Task: estimate the HSE06 hybrid DFT result for Se on O's site in monoclinic HfO2 in P21/c (charge +1, spin 1/2, on the O site with 3 Hf at a mean 2.08 Å, about C1 symmetry, nucleus: Hf with 6 O at 2.04 to 2.19 Å and 1 Se at 2.49 Å, 2.49 Å from the atom with the most spin) (remark: this charge is never the stable one).
Answer: N↑ − N↓ in the atom's Voronoi cell -0.004 electrons, local p-channel spin population (PAW-sphere projection) -0.001 electrons and atomic d spin population ρd (PAW sphere) -0.005 electrons